Calculated properties

formula & space group & system & theory & remark & result \\
\hline
tetragonal NbAs & No. 109 & freestanding 0.68 nm thick membrane with (112) surface orientation, made, asymmetric slab of 6 atomic layers, ordered Cl adlayer (3.2 atoms/nm²) on the Nb-terminated top surface & RPBE on rescaled r²SCAN geometries & functionals differ widely on its moments & density of states at the Fermi level (per atom of the conductor) 0.481 states/(eV atom) \\
cubic Al$_{3}$Sc & No. 221 & random distribution of P on the Al sublattice, defect-to-lattice-site ratio 5.8:100, corresponding to 8% of the aluminum positions & r²SCAN on PBEsol geometries & - & density of states at the Fermi level 0.34 states/(eV atom) \\
tetragonal MoSi$_{2}$ & No. 139 & random distribution of Mo on the Si sublattice, 3.2 per 100 lattice sites, i.e. 5% of the Si sublattice, ferromagnetic initialization & r²SCAN on PBEsol geometries & this functional tends to overestimate metals' moments; relaxed without spin & density of states at the Fermi level 0.20 states/(eV atom) \\
tetragonal TaP & No. 109 & freestanding 0.57 nm thick membrane with (001) surface orientation, made, asymmetric slab of 4 atomic layers, ordered N adlayer (9 atoms/nm²) on the Ta-terminated top surface & RPBE on rescaled r²SCAN geometries & - & density of states at the Fermi level (per atom of the conductor) 0.935 states/(eV atom) \\